Rb₂Li₂Cu₂SeS₂ (I4̄m2)
functional: rev-vdW-DF2
E_form: -0.87 eV per atom

Al₂GeSe (I4̄2d)
functional: the study of doping limits (r²SCAN, against HSE06's band edges)
p-type Fermi level limit above Ev: 0.36 eV
n-type doping limit below the CBM: 0.27 eV
doping limit (lesser of n-type and p-type): 0.27 eV

BaHgSe (P4/nmm), neutral vacant Se site (VSe), Se-rich regime
functional: r²SCAN+rVV10
formation enthalpy: 2.61 eV

Mg3CdTeSe3 (Cm), (22-3) surface, against: water
functional: band alignment (HSE06, as a correction to r²SCAN+rVV10)
height of the HSE06 conduction band edge above the water reduction level at pH 7: 0.32 eV
HSE06 driving force for water oxidation at pH 7: 1.26 eV
minimum HSE06 band-edge margin of the lowest-energy surface for straddling the water redox potentials at neutral pH: 0.32 eV

LuNi₄ (P3₁12)
functional: DFT (r2SCAN)
energy cost of the most favourable interchange of two atoms of different species: 2.09 eV

Na8Ti8S31 (P1)
functional: r²SCAN+rVV10
volumetric mass density: 2.63 g cm⁻³
energy of cohesion: 4.20 eV per atom

Zr8Zn24H (P4/mmm)
functional: DFT (r2SCAN)
E_form: -0.28 eV per atom

NiPt3Si4 (Pmn21), (211) surface, no spin
functional: DFT (r2SCAN)
surface energy: 1.45 J m-2

AlV₂Se₄ (Fd3̄m)
functional: r²SCAN+rVV10
maximum atomic magnetic moment μ_max: 2.13 Bohr magnetons
saturation magnetic polarisation Js: 0.00 T
spin polarization ratio at the Fermi energy (absolute value): 0.00 %
lowest energy among non-FM spin configurations, referenced to FM: -8 meV per magnetic atom

ordered Ba₀.₅Sr₀.₅TiSiO₅ (Pc)
functional: DFT (r2SCAN)
E_form: -3.27 eV per atom

Cs4ZnTe5 (C2/c)
functional: r²SCAN+rVV10
E_form: -0.98 eV per atom

BaMg₂Bi₂ (P3̄m1)
functional: r²SCANh
computed E_gap: 1.42 eV

CaCoC2 (Amm2)
functional: DFT (r2SCAN)
volumetric mass density: 4.07 g cm⁻³
energy relative to the most stable decomposition products: 57 meV/atom
energy of cohesion: 5.62 eV per atom
DOS at EF: 0.11 per eV per atom

InGaSb2 (I-42d), (101) surface
functional: r²SCAN+rVV10
surface energy: 0.72 J m-2

Sr2NF (R-3m), start: r²SCAN
functional: G0W0 from r²SCAN
lowest direct r2SCAN+G0W0 bandgap: 2.98 eV
Eg,dir − Eg (G0W0 on r2SCAN): 0.09 eV

CaRhO₃ (I4/m)
functional: hybrid DFT (HSE06)
remark: the magnetic order is undecided
total magnetic moment per atom: 0.20 μB/atom

Sc₉Ti₂Ta₂C₁₁ (P1)
functional: DFT (r2SCAN)
remark: the magnetic order is undecided
total magnetic moment per atom: 0.04 μB/atom

Lu₁₅CoTi₈O₄₀ (P1), spin-unpolarized
functional: r²SCANh
volumetric mass density: 7.06 g cm⁻³

HfTiFe2 (P4/mmm)
functional: DFT-PBEsol
volumetric mass density: 10.26 g cm⁻³
energy relative to the most stable decomposition products: 44 meV/atom
DOS at EF: 0.33 per eV per atom

Ta₂Se (P4/ncc)
functional: r²SCAN+D4
E_form: -0.52 eV per atom

WPt₈Cu (I4/mmm)
functional: DFT (r2SCAN)
E_form: -0.17 eV per atom

CsZn₄Ga₅Se₁₂ (P1)
functional: hybrid DFT (HSE06)
computed direct band gap: 2.53 eV
computed electronic band gap Eg with SOC included: 2.41 eV

CaTa₂N₂ (R3̄m)
functional: DFT (r2SCAN)
E_form: -1.23 eV per atom

orthorhombic MgGeN₂(100)
functional: DFT (r2SCAN)
surface energy: 1.84 J m-2